{"formula": "orthorhombic tridymite (silicon(IV) oxide)", "sg": "C2221, No. 20", "case": "(110) surface, 4.4 Å thick film", "xc": "PBEsol", "electron affinity [eV]": 2.89, "lab value": "SiO2 (phase not stated): electron affinity = 0.9 eV"}
{"formula": "HfZr", "sg": "P-6m2, No. 187", "case": "(11-20) surface, 9.7 Å thick film", "xc": "SevenNet-0 (machine-learned potential)", "surface energy [J/m²]": 1.62}
{"formula": "aluminium nitride", "case": "thin film exposing the (11-20) face, ~11 Å thick", "xc": "rSCAN", "ionization potential [eV]": 6.07}
{"formula": "In2PAs", "sg": "R3m, No. 160", "case": "neutral vacancy on the indium sublattice (V(In)) (next to 1 As and 3 P), supercell size: 28 atoms", "xc": "r²SCANh", "theoretical widest gap near the Fermi level [eV]": 0.385, "theoretical gap between filled and empty levels [eV]": 0.234, "largest spin moment on one atom [μB]": 0.193}
{"formula": "ZrSn3S8", "sg": "P2/m, No. 10", "case": "nanosheet, 1 ML", "xc": "r²SCAN+rVV10", "electron affinity [eV]": 5.84}
{"formula": "Mo2SeTe3", "sg": "P-3m1, No. 164", "case": "bismuth-for-tellurium substitution (Bi(Te)) (site 1 of 3), 5.56% Bi doping", "xc": "rev-vdW-DF2", "lattice constant a [Å]": 3.479, "lattice constant c [Å]": 27.58, "mean distance from the doped site to its 3 nearest neighbours [Å]": 2.891, "change in volume per atom [%]": 0.046}
{"formula": "Al2NP", "sg": "R-3m, No. 166", "case": "(11-20) surface, 9.4 Å thick film", "xc": "PBEsol", "work function [eV]": 4.65}
{"formula": "carbon dioxide", "sg": "Ima2, No. 46", "case": "phosphorus-for-oxygen substitution (P(O)) (site 2 of 3), 12.5% P doping", "xc": "PBEsol", "net spin moment of the cell [μB]": 1, "largest spin moment on one atom [μB]": 0.411}
{"formula": "TiWGa6", "sg": "C2/m", "xc": "PET-MAD-S 1.6 (machine-learned potential)", "lowest optical phonon at the zone centre (negative if imaginary) [cm⁻¹]": 92.81}
{"formula": "Li4PtPdGa2", "sg": "R3m, No. 160", "case": "neutral vacancy on the gallium sublattice (V(Ga)) (8-fold site), supercell size: 32 atoms", "xc": "PBE", "density of states within about 0.4 eV of the Fermi level [states/eV per atom]": 0.353}
{"formula": "actinium mononitride", "sg": "P63mc, No. 186", "case": "oxygen-for-nitrogen substitution (O(N)), 1 in every 24 substituted", "xc": "r²SCAN+D3(BJ)", "remark": "doubtful", "density of states within about 0.4 eV of the Fermi level [states/eV per atom]": 0.052}
{"formula": "NbSi5C3Ge3", "sg": "P3m1, No. 156", "xc": "PBE", "density of states within about 0.4 eV of the Fermi level [states/eV per atom]": 0.289}